DFT results

amorphous InGaZnO4 of low density (4.75 g/cm³), Zn atom (with a share of the trapped electrons; neighbours O at 1.92 and 1.93 Å; nearest metal In at 2.51 Å; 4.99 Å from the defect) at interstitial H (charge -1; as a hydroxyl; nearest metals Ga at 2.4 Å, In at 2.5 Å, Zn at 2.7 Å, In at 2.9 Å and In at 3.0 Å); LAK on r2SCAN geometries (remark: such values missed their lab check; a learned potential made the glass; metals trap two of the electrons, and in HSE06 such forms are almost never as stable as charge +1); ⁶⁷Zn NMR quadrupolar coupling parameter C_Q: 42.6 MHz; asymmetry parameter of the nuclear quadrupole interaction: 0.08